Calculated properties

Ge3C (space group #10) by r²SCAN -> average DOS within approximately ±0.4 eV of the Fermi level 0.147 states/eV per atom